At the DFT (r2SCAN) level, Rb2IrH7 (space group C2/c) shows a nearest-neighbour Ir–H distance of 1.61 angstrom and a nearest-neighbour Rb–H distance of 2.80 angstrom.

At the r2SCAN+U level, KCrF6 (space group R-3) shows a nearest-neighbour Cr–F distance of 1.77 angstrom and a nearest-neighbour K–F distance of 2.82 angstrom.

At the DFT (r2SCAN) level, Bi11O16(PO4) (space group P1) shows a nearest-neighbour P–O distance of 1.52 angstrom and a nearest-neighbour Bi–O distance of 2.06 angstrom.

According to DFT (r2SCAN), La3PdAg3 (space group Imm2) has a nearest-neighbour Pd–Ag distance of 2.68 angstrom, a shortest Ag–Ag distance of 2.85 angstrom, a nearest-neighbour La–Pd distance of 2.92 angstrom and a nearest-neighbour La–Ag distance of 3.13 angstrom.

At the DFT (r2SCAN) level, YMgAgGa (space group F-43m) shows a nearest-neighbour Mg–Ag distance of 2.99 angstrom, a nearest-neighbour Y–Ag distance of 2.99 angstrom and a nearest-neighbour Y–Ga distance of 2.99 angstrom.

According to DFT (r2SCAN), K2PtRh2O6 (space group C2/m) has a nearest-neighbour Pt–O distance of 2.04 angstrom, a nearest-neighbour Rh–O distance of 2.06 angstrom and a nearest-neighbour K–O distance of 2.67 angstrom.

At the DFT (r2SCAN) level, Sc3ZrIr (space group C2/m) shows a nearest-neighbour Sc–Ir distance of 2.70 angstrom and a shortest Zr–Zr distance of 3.05 angstrom.

At the r2SCAN+rVV10 level, Ag3Ga3SiSe8 (space group P-4) shows a nearest-neighbour Si–Se distance of 2.29 angstrom, a nearest-neighbour Ga–Se distance of 2.41 angstrom and a nearest-neighbour Ag–Se distance of 2.63 angstrom.

According to DFT (r2SCAN), La6AuSi2 (space group Immm) has a shortest Si–Si distance of 2.38 angstrom, a nearest-neighbour La–Si distance of 3.06 angstrom and a nearest-neighbour La–Au distance of 3.19 angstrom.

According to DFT (r2SCAN), MoCrB3 (space group Cmcm) has a shortest B–B distance of 1.75 angstrom, a nearest-neighbour Cr–B distance of 2.14 angstrom and a nearest-neighbour Mo–B distance of 2.36 angstrom.

At the r2SCAN+U level, MgNiMoO(PO4)2 (space group Pnma) shows a nearest-neighbour P–O distance of 1.52 angstrom, a nearest-neighbour Mo–O distance of 1.89 angstrom, a nearest-neighbour Mg–O distance of 2.00 angstrom and a nearest-neighbour Ni–O distance of 2.06 angstrom.

At the DFT (r2SCAN) level, TiCo3B2 (space group P6/mmm) shows a nearest-neighbour Co–B distance of 2.00 angstrom and a nearest-neighbour Ti–B distance of 2.77 angstrom.